Simulation summary

Formula; Symmetry; Functional; Result
HgNa₂O₈S₂; C2/c; r²SCAN; ΔE(VB1–VB2) 0.00 eV
Cs2TeO4; Pnma; r²SCAN; average electron effective mass 0.63 m_0
Cd₂Na₃NpS₆; C2/m; r²SCAN; "distance to the convex hull 47 meV/atom; E_coh per atom 3.55 eV atom⁻¹; density ρ 4.64 g cm⁻³; formation enthalpy with spin-orbit coupling -1.270 eV atom⁻¹"
Y2MnIr4P3; P-4m2; r²SCAN+SOC; "MAE/V 4.14 MJ/m³; MAE 4.2 meV per magnetic atom"
InSe₂Ta₄Te₆; Imm2; HSE06; calculated electronic band gap 0.70 eV
Pt₂Rh₅; I4/mmm; r²SCAN; "second-order elastic constant C11 492 GPa; second-order elastic constant C12 145 GPa; second-order elastic constant C13 208 GPa; second-order elastic constant C33 414 GPa; second-order elastic constant C44 131 GPa; second-order elastic constant C66 103 GPa"
GaNTi₃; P4/mbm; r²SCAN; E_form -1.10 eV atom⁻¹
CuPd₄Si₃Sr₂; P4̄m2; r²SCAN; cell volume per atom 18.5 A^3/atom
Cl₄I₂MoTl₂; C2/m; r²SCAN+U+rVV10; energy offset ΔE to the next same-spin valence band 0.05 eV
C12H10Cl2N2O4Pd; P-1; r²SCAN+rVV10; "distance to the convex hull 204 meV/atom; E_coh per atom 5.02 eV atom⁻¹; density ρ 2.14 g cm⁻³"
Br₂Mn₂O₃Te; P2₁/m; r²SCAN+U+rVV10 shifted to the HSE06 gap; "refractive index n along [010] at λ = 589 nm 2.05; principal refractive index at 589 nm (axis inclined 8° to c) 2.07; refractive index n for 589 nm light polarised nearly normal to the b–c plane 2.27"
HgIBr (mercury(II) bromide iodide); Cmc2₁; r²SCAN+rVV10; "rate of change of the band gap with pressure -240 meV/GPa; calculated volume deformation potential of the band gap a_V 2.62 eV; calculated change in the smallest direct energy gap per unit volumetric strain 2.61 eV; bulk modulus −V(∂P/∂V) 10.9 GPa"
Sc6VTe2; P-62m; r²SCAN; bandgap calculated with spin–orbit coupling (SOC) 0.00 eV
Nb₄SnTi; Cmmm; r²SCAN; bulk modulus K 156 GPa
Ga₄MgPt₃Sr₂; P4̄m2; r²SCAN; "absolute value of the nuclear quadrupole coupling constant of magnesium 1.25 MHz; position of the highest-frequency peak in the magnesium NQR spectrum 0.376 MHz"
Ba₂Se₄Ti; I4/mmm; r²SCAN+rVV10; "Pugh's ratio B/G 2.07; longitudinal speed of sound 4.12 km/s; sound velocity v_T (shear mode) 2.23 km/s; v_m 2.49 km/s; T_D 242 K; minimum lattice thermal conductivity 0.51 W/(m K)"